Formula  Symmetry  Functional  Result
AgAuO₂  Pmmm  r2SCAN  shortest Au–O distance 2.02 Å; shortest Ag–O distance 2.32 Å
MnPd2As  Fm-3m  r2SCAN  shortest Mn–Pd distance 2.71 Å; shortest Pd–As distance 2.71 Å
FeNiSe₄  P2₁/c  r2SCAN  shortest Fe–Se distance 2.40 Å; shortest Ni–Se distance 2.49 Å
GeMoNb  Pnma  r2SCAN  shortest Mo–Ge distance 2.53 Å; shortest Nb–Ge distance 2.67 Å